r2SCAN+D3(BJ) gives As4Se4I3Br (Cm) a ρ_calc of 5.030 g/cm³, a mean NN distance of 2.630 Å, a lattice parameter a of 13.44 Å, a lattice constant b of 7.753 Å, a unit-cell edge length c of 9.380 Å and a cell angle beta (conventional cell) of 133.4 deg. PBEsol predicts that Zr3FeO (Pm-3m, #221) (cell parameters taken from Zr3TiO) (remark: without LO-TO splitting) has a top zone-centre optical mode of 518 cm⁻¹. PBEsol gives Y2Sb (P4/nmm, #129) a bulk modulus B of 67 GPa. N12 gives GaRhF6 (R-3, #148) an electron effective mass of 2.97 m₀.